Relaxed structures from a DFT study of a vacancy of Te next to a vacancy of Te in ZnTe (F-43m)

They can include metastable forms and reference structures, such as a clean host or a free molecule. Learned potentials proposed many of the starting structures, and made any amorphous part.

A periodic cell (Te126Zn128, charge +4), relaxed in r2SCAN:
254
Lattice="-12.2286 12.2286 12.2286 12.2286 -12.2286 12.2286 12.2286 12.2286 -12.2286" pbc="T T T"
Zn 12.223 9.183 -9.165
Te 7.638 7.652 -7.634
Te 10.69 10.7 -7.647
Te 7.647 13.753 -7.647
Zn 12.22 6.111 -6.109
Zn 9.172 9.173 -6.112
Zn 15.213 9.176 -6.099
Zn 6.143 12.21 -6.131
Zn 12.194 12.243 -6.131
Zn 9.166 15.28 -6.112
Te 4.603 7.625 -4.58
Te 10.691 7.637 -4.591
Te 16.783 7.613 -4.623
Te 7.646 10.696 -4.585
Te 13.709 10.694 -4.592
Te 4.628 13.759 -4.591
Te 10.691 13.756 -4.585
Zn 3.075 6.091 -3.067
Zn 9.163 6.113 -3.065
Zn 6.128 9.167 -3.063
Zn 9.169 12.226 -3.06
Zn 15.244 6.074 -3.049
Zn 12.194 9.152 -3.046
Zn 3.152 12.257 -3.05
Zn 6.143 15.301 -3.046
Zn 3.093 18.379 -3.048
Te 4.589 4.578 -1.53
Te 10.699 4.59 -1.541
Te 16.812 4.582 -1.533
Te 1.543 7.623 -1.521
Te 7.643 7.641 -1.534
Te 13.753 7.641 -1.533
Te 4.599 10.693 -1.522
Te 10.692 10.699 -1.531
Te 1.558 13.715 -1.497
Te 7.646 13.753 -1.531
Te 4.584 16.812 -1.533
Zn 15.281 3.046 -0.01
Zn 21.389 3.038 0.004
Zn 3.041 3.063 -0.02
Zn 9.151 3.074 -0.044
Zn 6.104 6.126 -0.02
Zn 12.217 6.111 -0.01
Zn 18.323 6.065 0.042
Zn 3.071 9.175 0.003
Zn 9.159 9.178 -0.011
Zn 15.236 9.153 0.042
Zn 6.129 12.234 0.004
Zn 12.208 12.218 0.004
Zn 3.101 15.3 0.042
Zn 9.178 15.275 -0.011
Zn 0.013 18.388 0.042
Zn 0.06 12.24 0.122
Te 4.57 1.521 1.51
Te 10.704 1.533 1.474
Te 16.827 1.534 1.509
Te 22.923 1.524 1.524
Te 1.526 4.582 1.524
Te 7.646 4.597 1.51
Te 13.759 4.589 1.516
Te 19.874 4.569 1.541
Te 4.584 7.641 1.524
Te 16.807 7.637 1.53
Te 10.704 7.657 1.509
Te 7.643 10.7 1.524
Te 13.739 10.704 1.541
Te 4.598 13.749 1.541
Te 10.695 13.753 1.524
Te 1.529 16.816 1.529
Te 7.633 16.796 1.509
Te -1.537 19.885 1.541
Te 4.578 19.864 1.515
Te 1.509 22.92 1.508
Te -1.514 7.604 1.573
Te 1.562 10.68 1.572
Te -1.535 13.753 1.554
Zn 9.169 -0.002 2.91
Zn 3.005 0.007 3.01
Zn 15.331 -0.011 3.011
Zn 21.397 -0.002 3.05
Zn 12.217 3.047 2.982
Zn -0.02 3.062 3.041
Zn 6.064 3.102 2.98
Zn 3.041 6.126 3.041
Zn 9.159 6.161 3.011
Zn 6.104 9.186 3.042
Zn 9.169 12.226 3.05
Zn 18.343 3.041 3.064
Zn -3.073 6.085 3.09
Zn 15.277 6.106 3.063
Zn 0.001 9.165 3.09
Zn 12.212 9.172 3.064
Zn -3.061 12.226 3.108
Zn 3.08 12.239 3.089
Zn 0.017 15.304 3.084
Zn 6.125 15.281 3.064
Zn 3.06 18.347 3.062
Zn -3.048 18.368 3.09
Te 4.542 -1.578 4.541
Te 10.681 -1.514 4.526
Te 7.656 1.511 4.526
Te 13.794 1.575 4.542
Te 10.745 4.624 4.542
Te 16.826 -1.53 4.57
Te 1.511 1.526 4.569
Te -1.53 4.573 4.595
Te 4.577 4.589 4.577
Te 16.818 4.588 4.582
Te -4.588 7.639 4.591
Te 1.531 7.635 4.594
Te 13.758 7.647 4.582
Te 7.64 7.656 4.57
Te -1.528 10.695 4.597
Te 4.593 10.696 4.594
Te 10.695 10.705 4.582
Te 7.642 13.748 4.582
Te -4.592 13.759 4.597
Te 1.526 13.755 4.589
Te -1.532 16.814 4.589
Te 4.579 16.806 4.581
Te 1.52 19.865 4.581
Zn 9.535 -3.48 5.732
Zn 12.646 -0.369 5.732
Zn 5.691 0.365 5.732
Zn 8.802 3.476 5.732
Zn 15.358 -3.113 6.076
Zn 15.352 3.049 6.13
Zn 2.978 3.109 6.075
Zn -6.111 6.113 6.121
Zn -0.02 6.123 6.109
Zn 6.058 6.188 6.076
Zn 12.22 6.182 6.13
Zn -3.065 9.169 6.122
Zn 3.044 9.186 6.109
Zn 9.152 9.201 6.098
Zn -6.118 12.222 6.122
Zn -0.002 12.231 6.122
Zn 6.115 12.23 6.116
Zn 12.221 12.224 6.117
Zn -3.056 15.285 6.122
Zn 3.053 15.278 6.12
Zn 9.185 15.252 6.098
Zn -6.101 18.331 6.109
Zn 6.118 18.271 6.129
Te -4.583 4.587 7.638
Te 1.505 4.6 7.648
Te 13.783 4.612 7.606
Te -1.535 7.644 7.64
Te -7.635 7.652 7.636
Te 4.567 7.661 7.648
Te 10.701 7.686 7.637
Te -4.588 10.699 7.641
Te 1.523 10.702 7.64
Te 7.638 10.704 7.644
Te 4.578 13.749 7.638
Te 10.698 13.749 7.644
Te -1.532 13.754 7.641
Te -4.585 16.81 7.64
Te 1.515 16.801 7.635
Te 7.636 16.767 7.637
Te 10.714 -4.673 7.656
Te 13.838 -1.548 7.657
Te 4.498 1.544 7.656
Te 7.622 4.668 7.657
Zn 12.345 -3.18 9.046
Zn 5.99 3.176 9.046
Zn 9.138 -6.215 9.178
Zn 2.956 -0.032 9.178
Zn -0.02 3.057 9.165
Zn -3.055 6.112 9.163
Zn 3.033 6.134 9.161
Zn 9.198 6.211 9.179
Zn -6.109 9.178 9.169
Zn -0.002 9.168 9.155
Zn 6.109 9.186 9.165
Zn 12.243 9.201 9.183
Zn -3.06 12.227 9.159
Zn 3.055 12.221 9.163
Zn 9.168 12.227 9.169
Zn -6.119 15.285 9.155
Zn -0.011 15.276 9.168
Zn 6.094 15.252 9.182
Zn 5.731 -3.439 9.551
Zn 12.606 3.435 9.551
Zn 9.166 -0.001 10.301
Te 10.701 -7.661 10.706
Te 7.679 -4.621 10.732
Te 4.549 -1.491 10.732
Te 1.509 1.531 10.706
Te -1.534 4.583 10.695
Te 4.564 4.602 10.708
Te 10.657 4.617 10.732
Te -4.591 7.635 10.688
Te 1.519 7.648 10.698
Te 13.754 7.643 10.696
Te 7.635 7.657 10.706
Te -7.652 10.696 10.688
Te -1.529 10.696 10.682
Te 4.583 10.701 10.695
Te 10.695 10.704 10.697
Te 7.641 13.75 10.697
Te -4.591 13.758 10.682
Te 1.531 13.757 10.688
Te 10.864 -1.7 10.795
Te 7.468 1.696 10.797
Zn 12.22 -6.134 12.232
Zn 3.036 3.05 12.232
Zn -6.108 6.114 12.219
Zn 0.004 6.099 12.209
Zn 6.116 6.13 12.231
Zn -9.173 9.178 12.219
Zn -3.043 9.151 12.185
Zn 3.068 9.162 12.209
Zn 9.176 9.187 12.233
Zn -6.136 12.244 12.185
Zn 0.015 12.209 12.185
Zn 6.12 12.217 12.218
Zn 12.216 12.236 12.217
Zn 9.153 -3.123 12.352
Zn 6.047 -0.017 12.352
Zn 9.181 3.119 12.351
Te -1.537 7.628 13.739
Te -4.595 10.692 13.703
Te 1.539 10.704 13.739
Te 7.641 -1.529 13.785
Te 4.545 1.544 13.802
Te 1.524 4.584 13.753
Te 7.622 4.621 13.801
Te 4.582 7.643 13.753
Te 7.642 10.701 13.753
Zn -3.051 6.063 15.239
Zn 0.044 9.122 15.208
Zn -6.109 9.178 15.21
Zn 6.09 -3.081 15.315
Zn 3.027 -0.015 15.319
Zn 0.004 3.038 15.27
Zn 6.107 3.059 15.318
Zn 3.068 6.099 15.269
Zn 6.128 9.162 15.27
Te 4.581 -1.53 16.819
Te 1.514 1.529 16.824
Te -1.532 4.569 16.798
Te 4.577 4.589 16.822
Te -4.637 7.6 16.77
Te 1.531 7.636 16.806
Zn 3.055 -3.053 18.35
Zn 3.065 3.038 18.338
Zn 0.051 6.036 18.304
Te 1.529 -1.525 19.867
Te 4.585 1.523 19.869
Te 1.541 4.563 19.877
Zn 3.054 0.004 21.392
Zn -0.001 3.038 21.394
Te 1.525 1.524 22.924

A periodic cell (Te126Zn128, charge +4), relaxed in HSE06:
254
Lattice="-12.2927 12.2927 12.2927 12.2927 -12.2927 12.2927 12.2927 12.2927 -12.2927" pbc="T T T"
Zn 11.907 8.833 -8.835
Te 7.68 7.685 -7.683
Te 10.724 10.789 -7.652
Te 13.866 7.645 -7.646
Zn 12.274 6.097 -6.094
Zn 18.433 6.143 -6.129
Zn 9.176 9.209 -6.103
Zn 12.3 12.274 -6.077
Zn 15.334 9.211 -6.048
Te 7.686 4.619 -4.613
Te 13.835 4.593 -4.593
Te 10.755 7.685 -4.608
Te 16.905 7.676 -4.595
Te 7.67 10.762 -4.597
Zn 6.136 3.146 -3.064
Zn 12.295 3.063 -3.059
Zn 18.421 3.087 -3.081
Zn 15.358 6.141 -3.055
Zn 9.216 6.154 -3.064
Zn 6.137 9.221 -3.064
Zn 3.077 12.282 -3.074
Zn 9.219 12.285 -3.067
Zn 6.169 15.334 -3.096
Zn 12.275 9.206 -3.041
Te 7.725 1.581 -1.582
Te 13.836 1.538 -1.534
Te 1.547 1.601 -1.526
Te 19.96 1.551 -1.537
Te 10.773 4.629 -1.545
Te 16.9 4.612 -1.534
Te 4.615 4.662 -1.543
Te 7.688 7.693 -1.539
Te 13.831 7.684 -1.532
Te 4.608 10.757 -1.535
Te 10.752 10.759 -1.531
Te 7.684 13.823 -1.537
Te 4.608 16.874 -1.535
Zn 24.162 0.383 -0.37
Zn 12.324 0.014 0.017
Zn 9.272 3.122 0.01
Zn 15.365 3.078 0
Zn 21.458 3.122 -0.01
Zn 3.073 3.219 0
Zn 6.164 6.189 0.017
Zn 12.302 6.156 0.009
Zn 3.073 9.23 0
Zn 9.22 9.226 0.005
Zn -0.002 12.282 0.004
Zn 6.147 12.282 -0.005
Zn 3.073 15.311 0
Zn 9.247 15.329 -0.012
Zn 6.216 18.308 -0.017
Zn 3.073 20.359 0
Zn 6.569 0.383 0.369
Te 13.835 -1.539 1.538
Te 19.931 -1.533 1.54
Te 16.895 1.538 1.534
Te 4.598 1.601 1.525
Te 10.77 1.551 1.536
Te 7.698 4.629 1.531
Te 13.831 4.612 1.534
Te 1.531 4.661 1.542
Te 4.612 7.698 1.539
Te 10.757 7.687 1.533
Te 1.537 10.757 1.535
Te 7.679 10.757 1.532
Te 13.828 10.753 1.531
Te 4.613 13.816 1.54
Te 1.537 16.874 1.535
Te 7.768 -1.55 1.555
Te -1.58 1.581 1.582
Te 7.722 16.855 1.555
Zn 12.309 -3.069 3.074
Zn 18.406 -3.087 3.091
Zn 9.298 0.038 3.13
Zn 15.368 -0.005 3.069
Zn 21.443 -0.019 3.066
Zn 0.009 3.145 3.063
Zn 12.309 3.088 3.081
Zn 18.436 3.063 3.058
Zn 6.199 3.158 3.125
Zn 15.373 6.141 3.055
Zn 3.09 6.189 3.091
Zn 9.235 6.166 3.081
Zn 0.009 9.221 3.064
Zn 6.148 9.234 3.075
Zn 12.291 9.224 3.056
Zn 3.068 12.282 3.074
Zn 9.208 12.295 3.056
Zn -0.023 15.334 3.096
Zn 6.15 15.33 3.077
Zn 3.056 18.308 3.143
Zn 6.262 -2.948 3.189
Zn 3.442 0.384 3.496
Te 7.696 -4.617 4.624
Te 13.832 -4.606 4.608
Te 10.777 -1.545 4.626
Te 16.896 -1.534 4.613
Te 7.689 1.544 4.616
Te 13.826 1.525 4.598
Te 19.97 1.537 4.612
Te -1.54 4.619 4.613
Te 4.604 4.628 4.625
Te 10.756 4.614 4.609
Te 16.896 4.593 4.593
Te -4.61 7.684 4.607
Te 1.534 7.693 4.615
Te 7.677 7.683 4.604
Te 13.825 7.676 4.594
Te 10.739 10.748 4.589
Te -1.524 10.762 4.597
Te 4.605 10.757 4.607
Te 1.536 13.823 4.611
Te 7.688 13.819 4.615
Te -1.543 16.898 4.615
Te 4.628 16.855 4.649
Te 4.628 -1.55 4.695
Te 1.49 1.581 4.652
Zn 12.284 -6.126 6.131
Zn 18.429 -6.139 6.149
Zn 15.36 -3.067 6.146
Zn 18.432 -0.008 6.146
Zn 15.377 3.036 6.118
Zn -3.066 3.064 6.139
Zn 12.297 6.143 6.129
Zn 18.457 6.097 6.094
Zn 0.009 6.153 6.143
Zn -3.031 9.208 6.103
Zn 3.078 9.226 6.147
Zn 9.199 9.226 6.126
Zn 0.006 12.284 6.146
Zn 6.128 12.295 6.135
Zn 12.235 12.33 6.067
Zn 9.239 -3.066 6.166
Zn 6.203 0.038 6.225
Zn 12.309 0.002 6.157
Zn 3.083 3.122 6.199
Zn 9.234 3.089 6.161
Zn 6.154 6.166 6.162
Zn 3.06 15.329 6.174
Zn -3.081 15.357 6.153
Te 13.81 4.562 7.644
Te 16.865 7.645 7.646
Te 13.81 10.742 7.597
Te -7.638 13.874 7.64
Te 7.682 -7.679 7.684
Te 13.834 -7.664 7.667
Te 10.761 -4.609 7.688
Te 16.904 -4.599 7.677
Te 1.532 -1.533 7.727
Te 7.699 -1.545 7.704
Te 13.833 -1.536 7.686
Te -1.54 1.538 7.688
Te 10.75 1.526 7.677
Te 16.902 1.53 7.681
Te 4.609 1.551 7.698
Te -4.605 4.605 7.677
Te 1.528 4.629 7.701
Te 7.682 4.614 7.683
Te -1.535 7.684 7.682
Te 4.606 7.687 7.684
Te 10.742 7.676 7.669
Te 7.661 10.748 7.666
Te -4.579 10.789 7.651
Te 1.542 10.759 7.679
Te -1.532 13.83 7.68
Te 4.611 13.818 7.694
Zn -5.762 8.833 8.834
Zn 15.382 6.015 9.149
Zn 12.176 9.345 9.103
Zn 12.24 -9.135 9.167
Zn 9.203 -6.127 9.211
Zn 15.348 -6.104 9.201
Zn 6.147 -3.069 9.236
Zn 12.29 -3.059 9.218
Zn 9.23 0.002 9.237
Zn 12.288 3.038 9.215
Zn 0.014 3.063 9.222
Zn 6.153 3.088 9.237
Zn -3.021 6.097 9.201
Zn 9.202 6.143 9.225
Zn 3.082 6.156 9.229
Zn 0.032 9.206 9.202
Zn 6.129 9.224 9.218
Zn -3.005 12.274 9.227
Zn 3.069 12.288 9.224
Zn 9.14 12.33 9.162
Zn 3.09 0.014 9.251
Te 13.659 7.574 10.586
Te 10.716 4.562 10.737
Te 10.67 10.742 10.737
Te 10.74 -7.664 10.761
Te 7.681 -4.606 10.759
Te 13.827 -4.594 10.754
Te 4.61 -1.539 10.762
Te 10.758 -1.536 10.76
Te 1.539 1.538 10.763
Te 7.671 1.525 10.754
Te 13.825 1.523 10.753
Te -1.52 4.593 10.762
Te 4.607 4.612 10.758
Te -4.573 7.645 10.793
Te 1.541 7.684 10.758
Te 7.667 7.676 10.753
Te -1.493 10.759 10.752
Te 4.603 10.753 10.755
Zn 6.136 -6.136 12.283
Zn 12.274 -6.104 12.275
Zn 3.073 -3.072 12.293
Zn 9.218 -3.067 12.287
Zn 0.004 -0.005 12.29
Zn 6.142 -0.005 12.296
Zn 9.191 3.036 12.305
Zn 3.073 3.078 12.293
Zn 12.222 6.015 12.309
Zn 0.017 6.141 12.285
Zn 6.128 6.141 12.3
Zn -2.976 9.211 12.261
Zn 3.073 9.221 12.293
Zn 9.121 9.211 12.324
Zn 6.114 12.307 12.275
Te 7.665 -7.664 13.837
Te 4.607 -4.609 13.824
Te 10.75 -4.6 13.831
Te 7.686 -1.534 13.823
Te -1.526 1.525 13.832
Te 4.607 1.538 13.822
Te 10.754 1.53 13.829
Te 1.539 4.612 13.827
Te 7.666 4.593 13.823
Te 10.719 7.645 13.792
Te -1.522 7.676 13.832
Te 4.604 7.684 13.827
Te -7.514 7.574 13.999
Zn 6.164 -3.087 15.333
Zn 3.056 0.014 15.334
Zn -0.008 3.088 15.349
Zn 9.222 -6.139 15.356
Zn 9.219 -0.008 15.359
Zn 6.131 3.063 15.363
Zn -3.056 6.143 15.361
Zn 9.167 6.097 15.384
Zn 3.063 6.156 15.356
Te 4.613 -1.533 16.858
Te 7.685 1.537 16.897
Te 1.536 1.551 16.888
Te -1.536 4.614 16.902
Te 4.617 4.629 16.885
Zn 3.104 -3.082 18.341
Zn 6.139 -0.019 18.37
Zn -3.089 3.089 18.424
Zn 3.063 3.122 18.386
Te -1.543 1.544 19.969
Zn 2.703 0.383 21.089

A periodic cell (Te126Zn128, charge +2), relaxed in r2SCAN:
254
Lattice="-12.2286 12.2286 12.2286 12.2286 -12.2286 12.2286 12.2286 12.2286 -12.2286" pbc="T T T"
Te 10.764 13.686 -10.737
Te 10.677 10.719 -7.664
Te 13.818 7.59 -7.592
Zn 9.133 9.136 -6.085
Zn 9.125 15.278 -6.132
Zn 11.906 11.846 -5.693
Te 10.708 7.637 -4.581
Te 16.816 7.638 -4.584
Te 7.643 10.703 -4.578
Te 4.585 13.755 -4.588
Zn 18.354 3.057 -3.058
Zn 15.292 6.107 -3.053
Zn 6.112 15.278 -3.059
Zn 12.219 3.042 -3.041
Zn 9.166 6.105 -3.049
Zn 12.233 9.128 -3.009
Zn 6.108 9.162 -3.049
Zn 9.146 12.219 -3.014
Te 4.602 4.621 -1.563
Te 7.629 1.531 -1.529
Te 13.757 1.523 -1.521
Te 10.691 4.579 -1.522
Te 16.825 4.579 -1.526
Te 7.646 7.642 -1.526
Te 13.765 7.616 -1.503
Te 4.587 10.701 -1.532
Te 10.705 10.694 -1.521
Te 7.634 13.762 -1.514
Te 4.585 16.809 -1.528
Zn 3.131 3.033 -0.088
Zn 6.116 0.044 0.04
Zn 12.224 0.001 0.005
Zn 18.339 0.007 -0.004
Zn 9.161 3.051 0.003
Zn 15.283 3.058 -0.003
Zn 6.118 6.115 0.001
Zn 12.218 6.095 0.016
Zn 3.056 9.179 -0.003
Zn 9.17 9.162 0.01
Zn 15.29 9.163 0.012
Zn 6.11 12.217 0.008
Zn 12.219 12.215 0.031
Zn 3.068 15.253 -0.017
Zn 9.169 15.284 0.014
Zn 0.023 18.278 0.007
Zn 6.122 18.328 0.001
Zn 0.304 -0.097 0.117
Te 7.619 -1.529 1.534
Te 13.754 -1.524 1.532
Te 19.876 -1.528 1.526
Zn 2.373 -0.373 1.457
Te 4.453 1.449 1.535
Te 10.693 1.529 1.528
Te 16.815 1.529 1.524
Te 7.598 4.548 1.535
Te 1.589 4.613 1.471
Te 13.756 4.575 1.534
Te -1.524 7.649 1.523
Te 10.683 7.622 1.534
Te 16.823 7.629 1.529
Te 4.59 7.651 1.528
Te 1.531 10.707 1.525
Te 7.645 10.697 1.531
Te 13.754 10.684 1.537
Te -1.528 13.746 1.528
Te 4.587 13.747 1.533
Te 1.532 16.768 1.526
Te 7.639 16.813 1.538
Zn -0.351 3.445 2.674
Zn 9.168 -0.007 3.044
Zn 21.348 0.053 3.021
Zn 6.087 2.972 3.047
Zn 18.329 3.072 3.038
Zn -0.011 9.197 3.045
Zn 3.055 18.282 3.031
Zn 12.222 -3.05 3.057
Zn 18.338 -3.058 3.06
Zn 6.058 -2.951 3.148
Zn 15.281 0.005 3.054
Zn 12.222 3.052 3.059
Zn 9.147 6.085 3.056
Zn 15.282 6.109 3.052
Zn 3.037 6.174 3.062
Zn 6.116 9.179 3.065
Zn 12.216 9.154 3.058
Zn 3.063 12.222 3.068
Zn 9.168 12.226 3.062
Zn -0.004 15.254 3.07
Zn 6.114 15.274 3.061
Zn -0.284 21.02 3.393
Te 4.371 -1.405 4.414
Te 4.597 4.604 4.546
Te 7.611 -4.561 4.578
Te 13.754 -4.578 4.579
Te 10.688 -1.529 4.583
Te 16.814 -1.527 4.579
Te 7.619 1.498 4.583
Te 13.753 1.525 4.583
Te 19.851 1.529 4.581
Te -1.541 4.62 4.622
Te 10.686 4.576 4.587
Te 16.813 4.584 4.583
Te 7.652 7.65 4.586
Te 13.751 7.631 4.581
Te 1.534 7.685 4.589
Te -1.53 10.706 4.589
Te 4.606 10.709 4.604
Te 10.7 10.696 4.582
Te 1.534 13.747 4.597
Te -4.584 13.756 4.583
Te 7.645 13.754 4.591
Te -1.522 16.802 4.589
Te 4.591 16.808 4.591
Zn 6.034 -0.107 5.979
Zn 6.123 -6.11 6.115
Zn 12.219 -6.101 6.102
Zn 9.154 -3.056 6.111
Zn 15.279 -3.053 6.106
Zn 3.186 -3.021 6.056
Zn 12.22 -0.003 6.105
Zn 18.326 -0.014 6.121
Zn 9.155 3.044 6.105
Zn 15.285 3.046 6.103
Zn 6.141 6.138 6.118
Zn 12.221 6.108 6.109
Zn 18.339 6.109 6.107
Zn 0.019 6.187 6.11
Zn -3.057 9.179 6.111
Zn 3.077 9.198 6.135
Zn 9.18 9.178 6.122
Zn 15.285 9.16 6.095
Zn -0.001 12.227 6.125
Zn 6.146 12.227 6.144
Zn -3.058 15.274 6.119
Zn 3.066 15.273 6.12
Zn -6.12 18.336 6.118
Zn 0.001 18.294 6.153
Zn 3.429 3.421 6.503
Te 7.646 -7.643 7.642
Te 10.691 -4.58 7.635
Te 16.818 -4.574 7.629
Te 7.598 -1.524 7.606
Te 13.753 -1.525 7.632
Te 10.685 1.521 7.632
Te -4.584 4.585 7.644
Te 7.641 4.583 7.645
Te 13.748 4.57 7.63
Te 10.705 7.645 7.649
Te 16.809 7.636 7.638
Te -4.586 10.705 7.637
Te 13.758 10.696 7.621
Te -1.533 13.752 7.65
Te -4.579 16.816 7.635
Te 1.598 -1.589 7.694
Te 4.618 1.471 7.659
Te -1.546 1.565 7.674
Te 1.491 4.623 7.684
Te 4.597 7.648 7.651
Te -1.533 7.653 7.653
Te 1.53 10.704 7.655
Te 7.691 10.708 7.685
Te 4.598 13.752 7.652
Te 1.537 16.789 7.665
Zn 15.28 -6.096 9.148
Zn 9.145 -0.01 9.141
Zn 15.291 6.078 9.142
Zn -6.098 9.159 9.143
Zn 9.165 -6.103 9.164
Zn 6.119 -3.059 9.164
Zn 12.215 -3.045 9.154
Zn 3.05 0.022 9.239
Zn 15.282 -0.009 9.163
Zn 12.222 3.04 9.16
Zn 0.015 3.052 9.246
Zn 6.139 3.051 9.195
Zn -3.06 6.117 9.176
Zn 9.175 6.118 9.171
Zn 3.071 6.157 9.216
Zn -0.001 9.186 9.184
Zn 6.134 9.182 9.179
Zn 12.221 9.2 9.153
Zn -3.063 12.228 9.181
Zn 3.061 12.234 9.18
Zn 9.248 12.227 9.226
Zn -6.11 15.291 9.16
Te 10.705 -7.632 10.694
Te 7.641 -4.583 10.698
Te 13.761 -4.563 10.679
Te 4.589 -1.537 10.709
Te 10.684 -1.524 10.683
Te 1.53 1.533 10.747
Te 7.649 1.517 10.707
Te 13.753 1.518 10.688
Te -1.536 4.594 10.712
Te 4.596 4.59 10.704
Te 10.699 4.577 10.694
Te -4.594 7.644 10.702
Te 13.726 7.613 10.675
Te 1.522 7.66 10.719
Te 7.668 7.657 10.709
Te -7.63 10.747 10.668
Te -1.539 10.702 10.709
Te 4.592 10.7 10.702
Te 7.66 13.746 10.702
Te 10.832 10.731 10.802
Zn -8.881 8.884 11.929
Zn 9.188 -9.185 12.201
Zn 6.125 -6.121 12.224
Zn 12.233 -6.077 12.192
Zn 9.168 -3.051 12.218
Zn 6.114 -0.003 12.238
Zn 12.222 -0.007 12.216
Zn 9.179 3.047 12.232
Zn -0.003 6.125 12.246
Zn 6.128 6.128 12.233
Zn -3.07 9.179 12.238
Zn 3.062 9.187 12.241
Zn 9.189 9.215 12.21
Zn 3.073 3.08 12.258
Te 10.687 7.608 13.725
Te 7.669 -7.658 13.753
Te 7.644 -1.533 13.758
Te -1.532 1.53 13.767
Te 4.585 1.524 13.764
Te 1.526 4.596 13.766
Te 7.638 4.573 13.752
Te -7.627 7.642 13.801
Te 4.591 7.647 13.756
Te -1.541 7.65 13.761
Zn 9.146 -6.078 15.274
Zn 6.106 -3.054 15.278
Zn 3.047 -0.002 15.287
Zn 9.166 -0.003 15.285
Zn -0.008 3.069 15.292
Zn 6.11 3.051 15.293
Zn -3.076 6.135 15.292
Zn 3.057 6.125 15.29
Zn 9.153 6.073 15.295
Te 7.634 -4.577 16.819
Te 4.582 -1.531 16.809
Te 1.525 1.535 16.809
Te -1.542 4.597 16.812
Te 4.587 4.591 16.809
Te 7.643 7.635 16.807
Zn -0.001 0.003 18.327
Zn 6.112 -0.001 18.331
Zn -3.059 3.059 18.34
Zn 3.055 3.063 18.332
Te -1.524 1.527 19.865
Te 4.593 1.538 19.854
Te 1.53 4.603 19.852
Zn 3.031 0.027 21.348
Zn -0.018 3.09 21.358
Te 1.529 1.564 22.875
